First-principles data

* amorphous TiSi₂O₆ network, one Kr atom: r²SCAN on r²SCAN+rVV10 geometries (remark: not checked against measurements; a learned potential made the glass; in some cells counted from a lower form of the glass) diffusion energy barrier ΔE_diff (top of the easiest pathway through the glass, with the lowest-energy site as zero), median value for 5 cells 2.12 eV
* amorphous As2Se3, one NH3 molecule, at one cell's bottleneck, centred 2.09 Å from the nearest atom of the undisturbed glass, closest contact N to As 2.48 Å: r²SCAN on r²SCAN+rVV10 geometries (remark: not checked against measurements; a learned potential made the glass; a lower path may be missing; counted from a lower form of the glass) overall diffusion barrier along the optimal minimum-energy path (MEP) through the glass, referenced to the lowest-energy site 0.73 eV